{"formula": "fluorinated (-111) surface of monoclinic HfO₂ with 18.3 F atoms per nm²", "case": "surface Hf atom (bonded to 4 F and 4 O; 2.3 Å below the adsorbate-free surface's top heavy atom) beside intact adsorbed EtOH, coverage 0.76 per nm²", "xc": "r2SCAN+rVV10", "remark": "the surface is metastable, as it has a lower form; a bond of the surface opens", "shortest Hf-F bond distance [Å]": 1.94, "Hf-F bond length (max) [Å]": 2.22, "shortest Hf-O bond distance [Å]": 2.08, "Hf-O bond length (max) [Å]": 2.36}
{"formula": "pristine Mo(110)", "case": "Hf atom (bonded to 4 F, and to Mo of the surface) of intact adsorbed HfF4, coverage 0.89 per nm²", "xc": "r2SCAN+rVV10", "shortest Hf-F bond distance [Å]": 1.90, "Hf-F bond length (max) [Å]": 2.04, "adsorbate–surface Hf–Mo bond length [Å]": 2.80, "z coordinate relative to the highest non-hydrogen atom of the slab without adsorbate [Å]": 2.4}